First-principles data

Sn₃Si₄C₅Ge₂ [Cm, #8] was studied in PW91, where its electronic DOS in a window of about ±0.4 eV centered on the Fermi energy equals 0.180 states/eV per atom.

LaYS₃ [P3m1, #156] was studied in DFT-PBE, where its elastic stiffness coefficient c13 equals 48.82 GPa, its elastic stiffness coefficient c33 equals 63.99 GPa and its elastic stiffness coefficient c44 equals 35.81 GPa.

Ba2SnTiO6 [Fm-3m] (+2% biaxial strain in the (001) plane) was studied in DFT-PBE (remark: doubtful), where its static relative permittivity equals 61.5.

Within PBE+D3(BJ), SbSI [Pnma, #62] (under uniaxial strain of +2.25% in the [001] direction, other dimensions fixed) is found to have a mean NN distance of 2.714 Å, a shortest bond length from Sb to its first coordination sphere of 2.507 Å and a longest Sb bond length in the first coordination shell of 2.690 Å.